According to ωB97M-V//ωB97X-D3(BJ), gaseous Mo(NtBu)(NMe2) (name: (tert-butylimido)(dimethylamido)molybdenum) has a Mo 5s component of the MO emptied upon vertical ionization of 46 %, a Mo 4d component of the MO emptied upon vertical ionization of 41 %, a N 2p component of the MO emptied upon vertical ionization of 5 % and an rms radius of the hole orbital for vertical ionization of 1.7 Å.
At the r²SCAN level, C on Al's site next to interstitial O in alpha-Al2O3 (R-3c) (charge +1, C1 symmetry, local vibrational mode: the highest of 4, mainly a stretch of O-C) shows a fraction of the mode's kinetic energy localized on the defect's C atom of 0.73, a fraction of the mode's kinetic energy on one O atom 1.38 Å from the defect C atom of 0.14, a fraction of the mode's kinetic energy on one O atom 1.42 Å from the defect C atom of 0.02 and a vibration angle of the defect's C atom with respect to the c-axis of 70 degrees.
At the PBE0-D3(BJ)/SMD//B3LYP-D4 level, the Si-O bond-breaking reaction between H2O and SiF3-OH in liquid water (3 further explicit waters, in pure water, associative path) (remark: this method missed its lab check; the change with temperature is unreliable) shows a log₁₀(k_TST/s⁻¹) per bond (pure H₂O, 80 °C) of 8.2 and a log₁₀(k_TST/s⁻¹) per bond (pure H₂O, 160 °C) of 7.6.
At the r²SCAN+rVV10 level, monolayer SnSe in the SnS structure (at +2% biaxial strain, uniform polarization reversal at fixed lattice) (remark: not checked against measurements) shows a switching barrier E_b of 95.97 meV per 4-atom cell.